DFT results

We ran DFT (PBEsol) on FeCoB in Ima2 (+1.5% biaxial strain in the (001) plane) and found that its net magnetization is 0.98 μB per atom. When VCuCl2F in No. 10 is calculated with HSE03, the net magnetization is 0.00 μB per atom. When Mn2Cr3FeO8 in R-3m is calculated with r2SCAN meta-GGA, the net magnetization is 0.28 μB per atom. Experiment gives MnFe0.5Cr1.5O4 (alloy, spinel, Fd-3m) a saturation moment per atom of 0.111 μB. We ran DFT (PBEsol) on a sheet of Ge2MoCrTe6 and found that its net magnetization is 0.59 μB per atom. When VNbO4 (vanadium niobium oxide) in No. 119 (ferromagnetic (101) planes stacked antiferromagnetically) is calculated with HSEsol, the net magnetization is 0.00 μB per atom. We ran vdW-DF-cx on CaTi3O6 (calcium titanium oxide) in No. 123 and found that its net magnetization is 0.19 μB per atom. When Cr2O3 in R-3c is calculated with PBE+U, the net magnetization is 0.00 μB per atom. We ran r2SCAN meta-GGA on CoCu in P-6m2 and found that its net magnetization is 0.89 μB per atom.